Simulation summary

When an isolated sheet of MgO6Si2Sn (R3) (2 layers) is calculated with HSE06+D3, the mean electron mass is 1.04 m_e.
When ordered GaTa0.25Nb0.75O4 (C2) is calculated with SG4, the mean electron mass is 1.05 m_e.
When As2BaGeSr (P21) is calculated with mBEEF, the mean electron mass is 0.55 m_e.
When AsIr4S4Sb3 (R3) is calculated with r2SCAN, the mean electron mass is 0.45 m_e.
We ran r²SCAN+D3(BJ) on an isolated sheet of Cu2HfSe3 (P21/m) (1 layer) and found that its mean electron mass is 0.31 m_e.
When an isolated sheet of NiO8Pt3 (R-3m) (1 layer) is calculated with r²SCAN+rVV10, the mean electron mass is 3.86 m_e.
When BiGeScTe4 (R3m) is calculated with rev-vdW-DF2, the mean electron mass is 0.50 m_e.
When CdLi2SeSiTe3 (Cm) is calculated with PBEsol (remark: doubtful), the mean electron mass is 0.23 m_e.
We ran r2SCAN on AsNa6PS8 (Pm) (remark: doubtful) and found that its mean electron mass is 2.03 m_e.
We ran HSE06 on AlGa3O4 (C2) and found that its mean electron mass is 0.33 m_e.
We ran r2SCAN on Ca2ZrO4 (Pbam) and found that its mean electron mass is 0.96 m_e.
We ran LDA on CaSn2Te3 (P-3m1) and found that its mean electron mass is 0.15 m_e.
When ordered Cs0.25Rb0.75CO (Amm2) is calculated with vdW-DF-C09, the mean electron mass is 0.60 m_e.
We ran GLLB-SC on an isolated sheet of ordered Hf0.5Zr0.5SSe (Pm) (1 layer) (remark: doubtful) and found that its mean electron mass is 0.48 m_e.
We ran MS0 on an isolated sheet of BrHIY (P-3m1) (3 layers) and found that its mean electron mass is 1.36 m_e.
When a sheet of Pb8S4Te3Se is calculated with PBEsol, the mean electron mass is 0.19 m_e.
When a sheet of Ta2Cr2O11 (R-3m) (2 layers) is calculated with LDA+U, the mean electron mass is 0.65 m_e.
When ordered InSe0.25S1.75 (Cm) is calculated with r²SCAN+D3(BJ), the mean electron mass is 0.24 m_e.
We ran PBEsol on Cs2F4O2Te (C2/m) and found that its mean electron mass is 0.86 m_e.
When Ba2OHI (C2/m) is calculated with PBEsol, the mean electron mass is 1.12 m_e.
When BaLaNO (Pca21) is calculated with optB88-vdW, the mean electron mass is 0.40 m_e.
We ran PBEsol on an isolated sheet of molybdenum ditelluride (P-6m2) (4 layers) (remark: doubtful) and found that its mean electron mass is 0.54 m_e.
We ran HLE17 on MgCd3AsSe2I (P1) and found that its mean electron mass is 0.17 m_e.
When Cd2ZnSeTe2 (Cm) is calculated with r²SCAN-L, the mean electron mass is 0.09 m_e.
When AlInN3Sc (C2/c) is calculated with r2SCAN, the mean electron mass is 0.67 m_e.
We ran r2SCAN on Cd2Be4Se5S (P1) and found that its mean electron mass is 0.25 m_e.
We ran PBEsol on gadolinium niobate (C2/c) (remark: doubtful) and found that its mean electron mass is 3.00 m_e.
We ran PBEsol on InN4Sc2Y (Imma) and found that its mean electron mass is 0.26 m_e.
When scandium(III) sulfide (P-3m1) is calculated with GLLB-SC, the mean electron mass is 0.70 m_e.
We ran PBEsol on RbKBa4Bi2O10 (C2/m) and found that its mean electron mass is 0.71 m_e.
We ran optPBE-vdW on strontium zinc oxide (Pna21) and found that its mean electron mass is 0.35 m_e.
When ordered GaTe0.5S2.5 (P1) is calculated with r2SCAN, the mean electron mass is 0.86 m_e.